DFT results

Ti₃C₂As (P6₃/mmc), metal: Al by DFT (r2SCAN) -> reduction limit against Al 0.13 V, capacity for Al of the first step of reduction 166 mAh/g